First-principles data

Compound & Symmetry & System & Theory & Remark & Result \\
\hline
MnIr$_2$Zn & Fm$\bar{3}$m, No. 225 & - & AM05 & not the ground state & DOS within ~0.2 eV of E$_F$ 0.677 states/eV per atom; average Fermi velocity 2.824 10⁵ m/s; near-E$_F$ spin polarization 87.60 %; largest atomic spin magnetic moment 2.898 μB \\
VTaGe & I4/mmm, No. 139 & - & SCAN+rVV10 & - & DOS within ~0.2 eV of E$_F$ 0.760 states/eV per atom \\
Ca$_2$Ni$_2$O$_5$ & P4/mmm, No. 123 & +3.6% equibiaxial strain in (110), other strain components zero & SG4 & - & DOS within ~0.2 eV of E$_F$ 0.631 states/eV per atom; ΔE vs. the undeformed cell 26.64 meV atom⁻¹; ⟨σ$_∥$⟩ (tension positive) 10.35 GPa \\
MoIrNi & P2$_1$/m, No. 11 & - & HSE & - & DOS within ~0.2 eV of E$_F$ 0.551 states/eV per atom \\
W2AlPt & Pmmm & - & r²SCAN & - & DOS within ~0.2 eV of E$_F$ 0.467 states/eV per atom; average Fermi velocity 3.657 10⁵ m/s \\
Rh$_2$Pd$_3$ & R$\bar{3}$m, No. 166 & at 8 gigapascals & rSCAN & - & DOS within ~0.2 eV of E$_F$ 1.627 states/eV per atom \\
Ti4CoCu & P4/mmm & - & AM05 & - & DOS within ~0.2 eV of E$_F$ 0.683 states/eV per atom; near-E$_F$ spin polarization -0.65 %; largest atomic spin magnetic moment 0.185 μB \\
ZrIr2Si & Cmcm & -1.5% biaxial strain in the (010) plane & r²SCAN & - & DOS within ~0.2 eV of E$_F$ 0.547 states/eV per atom; ΔE vs. the undeformed cell 10.51 meV atom⁻¹; ⟨σ$_∥$⟩ (tension positive) -7.280 GPa \\